Calculated properties

[r2SCAN, with faces that a learned potential relaxed and DFT didn't] tetragonal Rh5HgSn6 in P4/mmm: formation energy of a 5 nm particle, from slabs that a learned potential relaxed and DFT didn't = -0.113 eV per atom
[r2SCAN+rVV10, with faces that a learned potential relaxed and DFT didn't] monoclinic Sr2B2N3I in P21: formation energy of a 5 nm particle, from slabs that a learned potential relaxed and DFT didn't = -1.274 eV per atom